DFT results

At the BEEF-vdW level, tin incorporated on the indium sublattice (Sn<sub>In</sub>) (4-fold site) in ScIn<sub>2</sub>S<sub>4</sub> (Imma, #74) (1 in 8) shows a D(E) averaged from about 0.4 eV below to about 0.4 eV above E<sub>F</sub> of 0.284 states/eV per atom. At the GGA-PBEsol level, a neutral tin antisite on the scandium site (Sn<sub>Sc</sub>) in Sc<sub>3</sub>CoAl<sub>3</sub>Sn<sub>2</sub> (P31m, #157) (27-atom cell) shows a D(E) averaged from about 0.4 eV below to about 0.4 eV above E<sub>F</sub> of 0.451 states/eV per atom. According to LDA+SOC, CrAl<sub>12</sub> (Im-3, #204) has a D(E) averaged from about 0.4 eV below to about 0.4 eV above E<sub>F</sub> of 0.397 states/eV per atom. According to GGA-PBEsol, Ti<sub>2</sub>WNb<sub>2</sub>C<sub>5</sub> (R3m, #160) has a D(E) averaged from about 0.4 eV below to about 0.4 eV above E<sub>F</sub> of 0.323 states/eV per atom. According to GGA-PBEsol, copper incorporated on the silver sublattice (Cu<sub>Ag</sub>) (3-fold site) in Ag<sub>5</sub>Bi<sub>2</sub>O<sub>6</sub> (P-31m, #162) (1 in 15) has a D(E) averaged from about 0.4 eV below to about 0.4 eV above E<sub>F</sub> of 0.335 states/eV per atom, a net magnetic moment of the simulation cell (spin only) of 0.000 Bohr magnetons and a maximum local spin moment of 0.000 Bohr magnetons. At the GGA-PBEsol level, SrZn<sub>3</sub>Ga<sub>2</sub> (P6/mmm, #191) shows a D(E) averaged from about 0.4 eV below to about 0.4 eV above E<sub>F</sub> of 0.341 states/eV per atom. According to r²SCAN, Fe3NiGa12 (Amm2) has a D(E) averaged from about 0.4 eV below to about 0.4 eV above E<sub>F</sub> of 0.216 states/eV per atom, a degree of spin polarisation around E<sub>F</sub> of 30.32 % and a maximum local spin moment of 0.844 Bohr magnetons. According to HSE06, a neutral vacancy on the magnesium sublattice (V<sub>Mg</sub>) (next to 4 Ag and 10 Mg) in Mg<sub>6</sub>Ag<sub>2</sub>Ga (P-3m1, #164) (36-atom cell) has a D(E) averaged from about 0.4 eV below to about 0.4 eV above E<sub>F</sub> of 0.276 states/eV per atom. According to r²SCAN, a neutral Ga-on-Ti antisite (next to 10 Ga and 2 Ti) in Ti3Ga5 (Pmmm) (32-atom cell) has a D(E) averaged from about 0.4 eV below to about 0.4 eV above E<sub>F</sub> of 0.458 states/eV per atom. According to GAM, Hf substituting for Y (site 3 of 3) in Mg4Y5Ag (P4/mmm) (1 in 20) has a D(E) averaged from about 0.4 eV below to about 0.4 eV above E<sub>F</sub> of 1.042 states/eV per atom. According to GGA-PBEsol, CrSi<sub>4</sub>P<sub>4</sub> (P1, #1) has a D(E) averaged from about 0.4 eV below to about 0.4 eV above E<sub>F</sub> of 0.225 states/eV per atom, a degree of spin polarisation around E<sub>F</sub> of -83.87 % and a maximum local spin moment of 1.792 Bohr magnetons. According to r2SCAN+SOC, a neutral native antimony interstitial (Sb<sub>i</sub>) in YScSb<sub>2</sub> (P-3m1, #164) (36-atom cell) has a D(E) averaged from about 0.4 eV below to about 0.4 eV above E<sub>F</sub> of 0.250 states/eV per atom. At the MS0 level, ruthenium incorporated on the iron sublattice (Ru<sub>Fe</sub>) (site 3 of 3) in Fe<sub>3</sub>Co<sub>3</sub>Ni<sub>4</sub> (P3m1, #156) (11.1% Ru) shows a D(E) averaged from about 0.4 eV below to about 0.4 eV above E<sub>F</sub> of 0.766 states/eV per atom, a degree of spin polarisation around E<sub>F</sub> of -47.83 %, a net magnetic moment of the simulation cell (spin only) of 45.33 Bohr magnetons and a maximum local spin moment of 2.707 Bohr magnetons. At the TM level, chlorine incorporated on the selenium sublattice (Cl<sub>Se</sub>) (site 2 of 2) in La<sub>4</sub>SbSe<sub>3</sub> (Pmmm, #47) (1 in 12) shows a D(E) averaged from about 0.4 eV below to about 0.4 eV above E<sub>F</sub> of 0.590 states/eV per atom. According to r²SCAN, a neutral Ag vacancy (next to 8 Ag, 2 Au and 1 Sn) in Au3Ag7Sn (P3m1) (33-atom cell) has a D(E) averaged from about 0.4 eV below to about 0.4 eV above E<sub>F</sub> of 0.285 states/eV per atom. According to r2SCAN+SOC, lithium incorporated on the silicon sublattice (Li<sub>Si</sub>) in hexagonal YSi<sub>2</sub> (2.78% Li) has a D(E) averaged from about 0.4 eV below to about 0.4 eV above E<sub>F</sub> of 0.512 states/eV per atom.